PBE+D3(BJ) gives CdCaI4 in C2/m, No. 12 an average distance from the I site to its 3 nearest neighbors of 3.064 Å.